Computed values

* an As dangling bond (backed by two Ga and one In) with O in place of the As near the interface of Al2O3 on In0.5Ga0.5As(110), 1.0 Å into the In0.5Ga0.5As from interface 2, the lower (110) face of In0.5Ga0.5As against Al2O3: HSE (remark: one site in one model; the defect moves or rebonds away from this site; a nearby site is lower; a lower state of another sort isn't counted; includes a wider rearrangement of the stack; this method missed its lab check) transition level above valence band of In0.5Ga0.5As (0/-2) 0.32 eV
* α-quartz SiO2, pair made of substitutional Ge on the Si site and a H interstitial defect, total magnetic moment 0 μB for q = +1 and 1 μB for q = 0: HSE (remark: it has rearranged away from the named sites; one charge is never the lowest (negative U); one vibration describes it poorly; such barriers missed their lab check, and real ones can be far lower) classical capture barrier from the configuration-coordinate curves (hole capture at charge 0) 1.09 eV, Marcus capture barrier (hole capture at charge 0) 0.43 eV
* reaction Al(CH3)2Cl* → Al(CH3)Cl* + CH3* on Al-terminated γ-TiAl(110) precovered with 8.8 CH3 per nm², surface cell area 1.37 nm²: harmonic transition-state theory on optB88-vdW//rev-vdW-DF2 (remark: the same calculation in rev-vdW-DF2 missed its lab check on clean surfaces' barriers; the surface itself rearranges; the layer rearranges into a lower form than its reference; an adsorbed state may be short-lived; the layer has a lower arrangement that the search missed; the barrier may be too high, as the path starts above the reactants' lowest state; the saddle has no imaginary mode on a rigid slab; counts from the reactant's rearranged layer; the top may be too high, as its layer is in a higher form than the reactant's; the search may have missed a lower arrangement of the layer; may include a further rebuilding of the surface; the layer is metastable; DFT didn't follow the whole path; may be too fast, as any rise to the separated fragments isn't counted) log10 of the forward rate constant in s⁻¹ (200 °C) 6.4, log10 of the forward rate constant in s⁻¹ (300 °C) 7.4, log10 of the forward rate constant in s⁻¹ (400 °C) 8.1
* MgF2(110) facet, reaction Mg* + 2 F* + 2 PEt3(g) → Mg vacancy + MgF2(PEt3)2(g) at a top Mg atom (originally bonded to 5 F), 1.58 nm² surface cell: RPBE//r2SCAN+rVV10 (remark: not checked against measurements) overall reaction energy per atom removed 2.99 eV
* adsorbate-free Ta(110) surface, ordered monolayer of the alcohol C18H38O (R-OH → RO* + ½ H2, R = octadecyl), Γ = 3.72 molecules nm⁻², 2/cell: BEEF-vdW on rev-vdW-DF2 geometries (remark: not checked against measurements) reaction energy per molecule (from the uncoated surface and the gas, negative if favourable) -3.15 eV, work function of the uncoated surface 5.01 eV
* isolated Co adatom on Ru(0001) covered with 0.25 ML of O: r2SCAN+rVV10 (remark: this method missed its lab check on metal adatoms; functionals disagree on its spin; the slab's magnetism may be an artefact; the added element's arrangement is assumed) adsorption energy from the free atom (negative if bound) -3.422 eV
* gas-phase conversion of WO(CH3O)2F2 to WO(CH3O)3F via protonolysis by CH3OH with release of HF: PW6B95-D3(BJ)//ωB97X-D3(BJ) (remark: the same calculation in ωB97M-V missed its lab check on activation energies; the saddle lies below the separated products) activation enthalpy at 298 K (from separated reactants, singlet path) -8.0 kJ/mol
* AlH2(N(CH3)3)* decomposition to AlH2* and N(CH3)3* on the aluminum-terminated (10-11) surface of Ni2Al3: harmonic transition-state theory on optB88-vdW//rev-vdW-DF2 (remark: the same calculation in rev-vdW-DF2 missed its lab check on barriers; only an estimate, as no saddle converged) log10 of the forward rate constant in s⁻¹ (200 °C) 7.5, log10 of the forward rate constant in s⁻¹ (300 °C) 8.7, log10 of the forward rate constant in s⁻¹ (400 °C) 9.5, log10 of the backward rate constant in s⁻¹ (300 °C, per site at unit coverages) 7.7
* water-solvated [Bi(C2H5O7P2)(H2O)4] complex, roughly pentagonal bipyramidal, singlet, ligand bound by 1 alcohol O and 2 phosphoryl O, protonated at phosphoryl O ×2; ligand, in any protonation state: 1-hydroxyethane-1,1-diphosphonate: B3LYP-D4/C-PCM with no outer waters O-H bond length of the most positive H 0.973 Å, zero-point energy 502.6 kJ/mol, coordination number of Bi 7
* Si–Si bond rupture in aqueous medium with HF2⁻ as the etching species (silicon represented by the cluster Si(OH)3–SiH2F), 3 extra explicit H2O, [etchant] = 1 M, associative pathway: ωB97M-V/SMD//B3LYP-D4 (remark: this method missed its lab check) electronic energy of the product complex relative to the separated reactants -190.7 kJ/mol
* surface reaction Si2H6_ads → SiH3SiH2_ads + H_ads on Mo(110) with 6.2 × 10¹⁴ cm⁻² of preadsorbed I, surface cell area 1.12 nm²: optB88-vdW//rev-vdW-DF2 (remark: the same calculation in rev-vdW-DF2 missed its lab check on clean surfaces' barriers; any barrier to entering the layer is left out; the saddle is mainly another motion than the bond's breaking; a reactant or product has no intact minimum) energy of the transition state relative to the gas-phase reactant -0.26 eV
* ferroelectric orthorhombic HfO2, substitutional Si on the Hf site, total magnetic moment 1 μB for q = -1 and 0 μB for q = -2: DD-r2SCAN + one-dimensional multiphonon theory with HSE06 coupling (remark: such values missed their lab check badly, and real capture can be far faster) direct multiphonon capture cross-section at 300 K (electron capture at charge -1) 8.8e-17 cm²
* Ga vacancy near the interface of SiO2 on the polar faces of GaN, GaN (000-1) N-face against SiO2, interface 2, 3.9 Å into GaN, site bonded to 4 N: r²SCAN (remark: one site in one model; the defect moves or rebonds away from this site; not converged with the cell's size; an unsure charge correction; the same calculation in HSE06 missed its lab check) transition level above valence band of GaN (+3/0) 0.42 eV
* an O vacancy near the interface of SiO2 on Ge(001), 0.4 Å into the Ge from interface 2, at a site bonded to 2 Ge: TASK (remark: one site in one model; shallow levels aren't counted) stable charge across the gap of Ge 0.00 e
* Ti3SiC2 (P63/mmc), Cd on Si's site: PBEsol on r2SCAN geometries (remark: not checked against measurements) solution energy (against bulk Cd and bulk Si) 1.55 eV
* gas-phase conversion of Ti(OH)2I2 to Ti(OH)3I via protonolysis by H2O with release of HI: ωB97X-D3(BJ) activation entropy at 298 K and 1 bar (from separated reactants, singlet path) -148.1 J/(mol K), zero-point contribution to the activation enthalpy (from separated reactants, singlet path) -6.9 kJ/mol